Simulation summary

According to hybrid DFT (HSE06), interstitial H near the interface of non-crystalline SiO₂ on β-Ga₂O₃(-201) (host a-SiO₂, depth from interface 2: 1.5 Å, bonded neighbors: 1 O at q = +1, 1 Ga at q = -1) (remark: one site in one model; one charge is only metastable; the H stays a proton, with its electrons on the stack's own atoms; this method missed its lab check) has a transition level above valence band of β-Ga2O3 (+1/0) of 4.57 eV, a transition level below conduction band of β-Ga2O3 (+1/0) of -0.38 eV, a transition level above valence band of amorphous SiO2 (+1/0) of 4.97 eV and a transition level below conduction band of amorphous SiO2 (+1/0) of 2.50 eV. At the rev-vdW-DF2 level, the reaction Ti(CH3)2* → Ti(CH3)* + CH3* on Si/Ti-terminated C54-TiSi2(131) (axes a < b < c) (remark: this method puts whole depositions too far uphill) shows a reaction energy (each species adsorbed separately) of 0.91 eV. According to ωB97X-D3(BJ), the gas-phase insertion reaction of GeH₂ with SiH₂Cl₂ giving GeH₃SiHCl₂ has a Hirshfeld charge on the Si in the product of 0.26 e and a Hirshfeld charge on the Ge in the product of 0.18 e. According to rev-vdW-DF2, Ir in place of one Ni atom 4.3 Å below the Al-terminated NiAl(100) surface has a height of Ir above the clean surface's top atoms of -4.27 Å, a displacement of Ir from the lattice site of 0.04 Å, a distance from Ir to the nearest Al of 2.54 Å, a distance from Ir to the nearest Ni of 2.87 Å, a Bader charge of Ir of -3.10 e and a largest displacement of a host atom of 0.09 Å. At the r2SCAN molecular dynamics level, one impact of a neutral 35 eV Ar atom on GaN(0001) covered with ¾ Cl per top-layer Ga (normal incidence, impact parameter 1.42 Å to Cl (1.8 Å above the top) and 0.16 Å to Ga (0.1 Å below the top), slab at 0 K) (remark: the total energy wasn't well conserved; one trajectory, not a mean) shows a greatest recoil energy of any of the slab's N atoms of 1.98 eV, a greatest recoil energy of any of the slab's Ga atoms of 5.65 eV and a greatest recoil energy of any of the slab's Cl atoms of 7.59 eV. According to hybrid DFT (HSE06), the F_O–Zr_Y center in cubic Y₂O₃ [Ia-3] (charge -1, spin 1/2, on the Y site with 6 O at a mean 2.28 Å, about C1 symmetry, nucleus: O with 4 Y at 2.23 to 2.28 Å, 4.06 Å from the atom with the most spin) has a net p spin on the atom (in its PAW sphere) of 0.013 electrons. At the optB86b-vdW on r2SCAN geometries level, Ca_Si in TaSi₂ [P6₂22] (remark: not checked against measurements) shows a solution energy (against bulk Ca and bulk Si) of 3.13 eV. According to PBEsol on HSE06 geometries, the C_Si–N_C center in 4H-SiC [P6₃mc] (4H polytype, charge 0, spin 1/2, on the hexagonal site of C and the quasi-cubic site of Si, about Cs symmetry, nucleus: C with 1 C at 1.57 Å and 3 Si at 1.91 to 1.93 Å, 1.57 Å from the atom with the most spin) has an isotropic ¹³C hyperfine coupling a of -14.4 MHz, an axial ¹³C hyperfine coupling b (A∥ = a + 2b) of 1.76 MHz and a net spin on the atom (in its Voronoi cell) of 0.025 electrons. According to PBEsol on r2SCAN geometries, Hf_Al in PtAl₂ [Fm-3m] (remark: not checked against measurements) has a solution energy (against bulk Hf and bulk Al) of 0.43 eV. At the LAK on r2SCAN geometries level, a Zn atom (bonded to 4 O; to 5 O without the defect; 2.87 Å from the defect) at interstitial H (charge +1; as a hydroxyl; nearest metals Ga at 2.4 Å, Zn at 2.6 Å, Ga at 2.7 Å, Zn at 2.9 Å and Ga at 3.1 Å) in amorphous GaZnO_x (Ga/Zn = 1/1) (remark: such values missed their lab check; a learned potential made the glass; the sign means little, as η is near 1) shows a quadrupole coupling C_Q of ⁶⁷Zn of -23.1 MHz. According to ωB97X-D3(BJ), the reactant complex of the protolysis reaction MoO₂I₂ + CH₃CH(CH₃)OH → MoO₂(CH₃CH(CH₃)O)I + HI in the gas phase (calculated as a singlet) has an entropy at 298 K and 1 bar relative to the separated reactants of -172.1 J/(mol K) and a total Hirshfeld charge on the first reactant's atoms of -0.15 e. According to r2SCAN+rVV10, layered hexagonal (held flat) Al0.75Sc0.25N with O on 6.25% of the anion sites and compensating vacancies on 2.08% of the cation sites (clamped to the wurtzite phase's (0001) plane at +2% biaxial strain, one quasi-random Al35Sc12N45O3 cell) (remark: not checked against measurements) has an energy relative to the wurtzite film of 161.7 meV per formula unit. According to DFT (r2SCAN), an O vacancy with added F near the interface of SiO2 on Si0.75Ge0.25(001) strained to Si (0.4 Å into the amorphous SiO2 from interface 1) (remark: one site in one model; its depth differs with its charge; not checked against measurements) has a binding energy (positive if bound) relative to a free F atom (charge 0 before and after) of 4.33 eV, a binding energy (positive if bound) relative to a free F atom (Fermi level at mid-gap of Si0.75Ge0.25) of 4.33 eV and a binding energy (positive if bound) relative to a free F atom (Fermi level at the CBM of Si0.75Ge0.25) of 4.33 eV. According to ωB97M-V/SMD//B3LYP-D4, the aqueous cleavage of the Mo-O bond of MoO2(OH)-OMoO2OH (a cluster model of MoO3) by NH3 (3 further explicit waters, etchant at 1 mol/L, a path on which the metal first binds the new group) (remark: this method missed its lab check; includes the metal's uptake of water; the metal may hold too few waters; forms with a further bridge, which can be much lower, were left out) has a Gibbs energy of the first transition state relative to the separated reactants (Mo-N forms and H transfer, 25 °C) of 11.7 kJ/mol, a Gibbs energy of the intermediate relative to the separated reactants (with the bond whole and a new group other than water on the metal, 25 °C) of -35.0 kJ/mol and a Gibbs energy of the product complex relative to the separated reactants (25 °C) of -12.5 kJ/mol. At the DFT (r2SCAN) level, N on O's site next to P on Si's site in ZrSiO4 [I41/amd] (charge -2, Cs symmetry, atom: the defect's P, with 1 N, 2 O and 1 Si as neighbours) shows an on-site force constant (stiffest axis, with all other atoms held) of 63.0 eV/Å², an on-site force constant (middle axis, with all other atoms held) of 34.2 eV/Å² and an on-site force constant (softest axis, with all other atoms held) of 31.3 eV/Å². At the DFT (r2SCAN) level, an O atom (bonded to 3 Ga; 3.26 Å from the defect) at an O vacancy (charge 0; the missing O was bonded to 1 In, 1 Ga and 1 Zn; nearest metals Ga at 1.5 Å, In at 1.8 Å, Zn at 2.5 Å, Ga at 3.3 Å and Ga at 3.5 Å) in amorphous mixed oxide of indium, gallium and zinc in the atomic proportions 1:4:1 (remark: such values missed their lab check; a learned potential made the glass) shows a quadrupole coupling C_Q of ¹⁷O of 4.21 MHz and a field-gradient asymmetry η of 0.27. At the DD-PBE0 on HSE06 geometries level, Ti on Hf's site next to Zr on Hf's site in HfO2 [Pca21] (charge +1, spin 1/2, about C1 symmetry, nucleus: Zr with 7 O at 2.01 to 2.51 Å, part of the defect, 4.68 Å from the atom with the most spin) (remark: hardly checked against measurements for such a metal; a lower, rearranged state exists; the electron may be partly the host's own; the isotropic part lacks core polarization) shows an axial ⁹¹Zr hyperfine coupling b (A∥ = a + 2b) of -1.42 MHz. According to LAK on r2SCAN geometries, an O atom (bonded to 1 Ga and 2 Zn; 3.49 Å from the defect) at an O vacancy holding two H (charge 0; as two H on metals; the missing O was bonded to 1 Ga and 3 Zn; nearest metals Ga at 1.8 Å, Zn at 2.1 Å, Zn at 2.2 Å, Zn at 3.1 Å and Zn at 3.2 Å) in amorphous GaZnO_x (Ga/Zn = 1/2) (remark: such values missed their lab check; a learned potential made the glass; includes a lasting rearrangement of the glass) has a quadrupole coupling C_Q of ¹⁷O of 3.76 MHz. According to ωB97M-V/C-PCM//B3LYP-D4 with no outer waters and a literature proton hydration energy, [As(C₃H₃O₄)(OH)₂] = [As(C₃H₂O₄)(OH)₂]⁻ + H⁺ in aqueous solution (ligand, in any protonation state: malonate) (remark: the same calculation in ωB97M-V/SMD missed its lab check) has a pKa at 25 °C of 4.7. At the ωB97M-V/C-PCM//B3LYP-D4 level, the aqueous Ge(OH)-OGeOH + HCl reaction (Ge–O cleavage, GeO cluster model) (reactants plus 3 explicit H2O, preformed etchant complex conc. 1 M, associative mechanism) (remark: this method missed its lab check) shows a Gibbs energy barrier at 25 °C (largest rise from the reactants or any minimum reached first) of 24.3 kJ/mol and a log10 of the Eyring rate per bond in s⁻¹ (25 °C, 1 mol/L of preassociated etchant) of 8.5. According to DFT (r2SCAN), the Al_Ga–V_Zn center in InGaZnO₄ [P2/m] (cation-ordered cell, M = 1 μB at charge +1, M = 0 μB at charge 0) (remark: one charge is never the lowest (negative U); the spin is unsure; this method missed its lab check) has a transition level above valence band (+1/0) of 0.33 eV and a transition level below conduction band (+1/0) of 1.47 eV. At the r2SCAN + defect scattering theory level, interstitial Ta next to a vacancy of Co in CoSi2 [Fm-3m] (in a hole beside the vacant site) (remark: not checked against measurements; probably only metastable against splitting into two defects) shows a residual resistivity in the dilute limit of 18.7 μΩ cm per at.%. At the r2SCAN on r2SCAN+rVV10 geometries level, a surface O atom (bonded to H and Zn, and to Ga of the adsorbate; 0.6 Å above the adsorbate-free surface's top heavy atom) beside the adsorbed product of the step O-Ga(NMe2)2* + H2O → O-Ga(NMe2)(OH)* + HNMe2 (earlier: Ga(NMe2)3 monomer binds at O-H and loses NMe2 as HNMe2) on hydroxylated wurtzite ZnO(0001) (5.6 bridging OH/nm²) (surface coverage 0.92 nm⁻²) (remark: the slab has an unscreened polarization field; the product may have lower forms) shows a Bader charge of O (ground state) of -1.29 e and a Bader charge of O (with the core hole, counting its charge) of -0.98 e. According to HSE06 on r2SCAN geometries, an O atom (bonded to 2 Ga and 1 Zn; to 2 Ga and 2 Zn without the defect; 3.04 Å from the defect) at interstitial H (charge +1; as a hydroxyl; nearest metals Ga at 2.2 Å, Zn at 2.3 Å, Zn at 2.3 Å, Zn at 2.7 Å and Zn at 2.8 Å) in amorphous mixed oxide of indium, gallium and zinc in the atomic proportions 1:3:6 (remark: such values missed their lab check; a learned potential made the glass; includes a lasting rearrangement of the glass) has a quadrupole coupling C_Q of ¹⁷O of 4.45 MHz. According to RPBE//r2SCAN+rVV10, the reaction Zr(C2H5)3* + F* + Zn(C2H5)2(g) → Zr(C2H5)4* + ZnF(C2H5)(g) at a top Zr atom (originally bonded to 6 F) on (-111)-oriented β-ZrF₄ surface (1.80 nm^2 surface supercell) (remark: not checked against measurements) has a reaction energy of the ligand's uptake of 1.79 eV. According to HSE06 + one-dimensional multiphonon theory, Cu_Zr in monoclinic ZrO₂ (total magnetic moment 2 μB for q = +1 and 1 μB for q = 0) (remark: the same atoms are lower as another defect; the host also self-traps holes; from an extrapolated curve; such values missed their lab check badly, and real capture can be far faster) has a direct multiphonon capture cross-section at 150 K (hole capture at charge 0) of 3.8e-15 cm². According to DFT (PBEsol), tin-doped wurtzite Zn₀.₆₇Mg₀.₃₃O (4.17% of the cation sites) with 4.17% compensating cation vacancies (0 GPa, one Zn₂₈Mg₁₆Sn₂O₄₈ quasirandom supercell, spatially uniform +P to −P switching through P6_3/mmc) (remark: not checked against measurements) has a switching barrier of 22.9 meV per formula unit, an energy of the reversed state relative to the start, with the dopants left in place of -3.6 meV per formula unit and a spontaneous polarization (half the charge switched along c) of 69.7 μC/cm². At the B3LYP-D4/C-PCM level, the aqueous oxidation of the Si-Si bond of SiF3-SiH2BH3⁻ (a cluster model of boron-doped silicon) by HO2⁻ (3 further explicit waters, etchant at 1 mol/L, multistep oxidation) (remark: this method missed its lab check; continuum solvation is poor at so high a charge) shows a Gibbs energy rise at 25 °C (between the two points that set ωB97M-V's barrier) of 18.3 kJ/mol. At the hybrid DFT (HSE06) level, Ru_Bi in tellurobismuthite (Bi₂Te₃) (remark: this method missed its lab check) shows a highest stable charge of 0.00 e and a lowest stable charge of -1 e. According to optB88-vdW//rev-vdW-DF2, C2H5 adsorbed on Rh(111) precovered with 1.3 hfac per nm² (1.57 nm² cell, hfac: hexafluoroacetylacetonate) (remark: the same calculation in rev-vdW-DF2 missed its lab check on clean surfaces) has a formation energy (against CH4(g) and H2(g)) of 0.69 eV. According to ωB97X-D3(BJ), the transition state of the gas-phase silylation MoO2Br2 + Si2Cl6 → MoO2(SiCl3)Br + SiBrCl3 (singlet path) has a magnitude of the imaginary frequency of 116 cm-1, a Mo-Si distance (additional bond between the two reactants) of 3.10 Å, a Mo-Si Mayer bond order (additional bond between the two reactants) of 0.22, a Mo-Cl distance (additional bond between the two reactants) of 2.78 Å, a Mo-Cl Mayer bond order (additional bond between the two reactants) of 0.32 and a total Hirshfeld charge on the first reactant's atoms of -0.02 e. According to RPBE//rev-vdW-DF2, the elementary step HCOOH* → CHOH* + O* on the Ru(0001) surface precovered by 1.9 chd nm⁻² (1.59 nm² cell, chd: 1,3-cyclohexadiene) has an activation barrier from the adsorbed reactant of 0.93 eV.